DFT results

## cubic PtAgSb (platinum silver antimonide) (F-43m)
r²SCAN results
density of states at the Fermi level: 0.46 per eV per atom

## tetragonal ZrMnGe (zirconium manganese germanide) (P4/nmm)
r²SCAN results
density of states at the Fermi level: 0.43 per eV per atom

## tetragonal Hf2WRu5B2 (hafnium tungsten ruthenium boride) (P4/mbm)
r²SCAN results
density of states at the Fermi level: 0.18 per eV per atom

## orthorhombic La4PSe3 (Cmmm)
r2SCAN+rVV10 results
density of states at the Fermi level: 0.47 per eV per atom

## monoclinic TlGeVTe3 (P21/m)
r2SCAN+rVV10 results
density of states at the Fermi level: 0.11 per eV per atom

## tetragonal ScMn2Pd9 intermetallic (P4/mmm)
r²SCAN results
density of states at the Fermi level: 0.71 per eV per atom

## orthorhombic AgZn14Ga intermetallic (Amm2)
r²SCAN results
density of states at the Fermi level: 0.21 per eV per atom

## cubic Y4Ir7Si6 (yttrium iridium silicide) (Im-3m)
r²SCAN results
density of states at the Fermi level: 0.37 per eV per atom